K4HCl2Br in P2/m | DFT (r2SCAN) (remark: without LO-TO splitting) | highest-frequency Γ mode without LO–TO splitting 470 cm⁻¹
MgCdHg4Te6 in P3m1, (0001) in-plane biaxial strain of +1.5% | DFT (r2SCAN) (remark: without LO-TO splitting) | highest-frequency Γ mode without LO–TO splitting 251 cm⁻¹
Mg2Zn3Al in R-3m, +1.6% biaxial strain in the (0001) plane | DFT (PBEsol) (remark: doubtful: the k-mesh, or the interpolation on it, may be too coarse; without LO-TO splitting) | highest-frequency Γ mode without LO–TO splitting 352 cm⁻¹
CaFe2Si2 in I4/mmm, ε_[100] = -2%, uniaxial | DFT (r2SCAN) (remark: without LO-TO splitting) | highest-frequency Γ mode without LO–TO splitting 371 cm⁻¹
CaMgZn2Al in I-4m2 | SOGGA (remark: without LO-TO splitting) | highest-frequency Γ mode without LO–TO splitting 282 cm⁻¹
SrNiSeO6 in P312, P = 2 GPa | DFT (PBEsol) (remark: without LO-TO splitting) | highest-frequency Γ mode without LO–TO splitting 708 cm⁻¹
ordered Sn0.5Si0.125Ge0.375 in Pmm2, [001]–[100] shear strain: +2.25% | DFT (r2SCAN) (remark: without LO-TO splitting) | highest-frequency Γ mode without LO–TO splitting 346 cm⁻¹
ZnRhF6 in R-3, (0001) in-plane biaxial strain of +0.8% | SevenNet-0 (machine-learned potential) (remark: without LO-TO splitting) | highest-frequency Γ mode without LO–TO splitting 583 cm⁻¹
Zr3MnO in Pm-3m, ε_[110] = -3%, uniaxial | DFT (r2SCAN) (remark: without LO-TO splitting) | highest-frequency Γ mode without LO–TO splitting 546 cm⁻¹
W in Pm-3n | EAM (force field) (remark: without LO-TO splitting) | highest-frequency Γ mode without LO–TO splitting 183 cm⁻¹
LiLaO2 in R-3m | DFT (r2SCAN) (remark: without LO-TO splitting) | highest-frequency Γ mode without LO–TO splitting 782 cm⁻¹
CsCaCO3F in P-6m2 | DFT (PBEsol) (remark: without LO-TO splitting) | highest-frequency Γ mode without LO–TO splitting 1459 cm⁻¹
V2IrC in R3m, ε_[11-20] = -0.5%, uniaxial | hybrid DFT (HSE06) (remark: without LO-TO splitting) | highest-frequency Γ mode without LO–TO splitting 762 cm⁻¹
BaLaAuTe3 in P21/m | PET-OMAD-S (machine-learned potential) (remark: without LO-TO splitting) | highest-frequency Γ mode without LO–TO splitting 148 cm⁻¹
Sr2MnSnO6 in I4/m, +2.4% biaxial strain in the (001) plane, other dimensions held | DFT (PBEsol) (remark: without LO-TO splitting) | highest-frequency Γ mode without LO–TO splitting 708 cm⁻¹
Mg2CuAlSe4 in I-42m, (100) in-plane biaxial strain of -1.5% | DFT (r2SCAN) (remark: without LO-TO splitting) | highest-frequency Γ mode without LO–TO splitting 355 cm⁻¹
W2MoS6 in Cm | GFN1-xTB (tight binding) (remark: doubtful: it relaxed to a cell whose proportions differ from the given one's by over 8%; without LO-TO splitting) | highest-frequency Γ mode without LO–TO splitting 436 cm⁻¹
F in R-3m, at 4 GPa | SevenNet-l3i5+D3(BJ) (machine-learned potential) (remark: without LO-TO splitting) | highest-frequency Γ mode without LO–TO splitting 848 cm⁻¹
Ba2SeH2 in I4/mmm, (100) in-plane biaxial strain of +0.5% | HISS (remark: without LO-TO splitting) | highest-frequency Γ mode without LO–TO splitting 875 cm⁻¹
Co3Si in P6_3/mmc, ε_[0001] = +2.4%, uniaxial | DFT (PBEsol) (remark: without LO-TO splitting) | highest-frequency Γ mode without LO–TO splitting 359 cm⁻¹
Ca2H2BrI in P4mm, fixed Sr2H2BrI cell | DFT (PBEsol) (remark: without LO-TO splitting) | highest-frequency Γ mode without LO–TO splitting 893 cm⁻¹
Ca2Au2AsP in P3m1, [0001]–[11-20] shear strain: +5.4% | DFT (r2SCAN) (remark: without LO-TO splitting) | highest-frequency Γ mode without LO–TO splitting 227 cm⁻¹
Ta2Ag in P4/nmm | MACE-MPA-0 (machine-learned potential) (remark: without LO-TO splitting) | highest-frequency Γ mode without LO–TO splitting 134 cm⁻¹
Al4PSb3 in I-42m | DFT-LDA (remark: without LO-TO splitting) | highest-frequency Γ mode without LO–TO splitting 395 cm⁻¹
NaCeOsH6 in F-43m, P = 8 GPa | DFT (r2SCAN) (remark: without LO-TO splitting) | highest-frequency Γ mode without LO–TO splitting 1981 cm⁻¹
anti-CdI2-type Ti2O in P-3m1 | DFT (r2SCAN) (remark: without LO-TO splitting) | highest-frequency Γ mode without LO–TO splitting 496 cm⁻¹
Nb5Mo3 in P4/mmm, (100) in-plane biaxial strain of -2% | DFT (PBEsol) (remark: without LO-TO splitting) | highest-frequency Γ mode without LO–TO splitting 266 cm⁻¹
CaIrRuGe2 in I-4m2 | DFT (r2SCAN) (remark: without LO-TO splitting) | highest-frequency Γ mode without LO–TO splitting 275 cm⁻¹
Cs3Ag3P2 in R-3m | DFT (r2SCAN) (remark: without LO-TO splitting) | highest-frequency Γ mode without LO–TO splitting 299 cm⁻¹
Cu2YGaSe4 in I-42m | DFT (PBEsol) (remark: without LO-TO splitting) | highest-frequency Γ mode without LO–TO splitting 247 cm⁻¹
HfZrO4 in I-4m2, at 5 GPa | DFT (r2SCAN) (remark: without LO-TO splitting) | highest-frequency Γ mode without LO–TO splitting 671 cm⁻¹
Y2AsN in P4/mmm, P = 10 GPa | DFT-LDA (remark: without LO-TO splitting) | highest-frequency Γ mode without LO–TO splitting 337 cm⁻¹